Calculated properties

Compound	Case	Theory	Remark	O 1s chemical shift in binding energy, referenced to the average of all O sites in the defect-free film [eV]
low-density amorphous structure of InGaZnO$_4$ at 5.53 grams per cubic centimetre	O atom (neighbours Ga at 1.83 Å (which has 4 O), Ga at 1.89 Å (4 O), In at 2.20 Å (6 O)), no defects, quench #5	HSE06 ΔSCF on r2SCAN geometries	not checked against measurements; a learned potential made the glass	0.10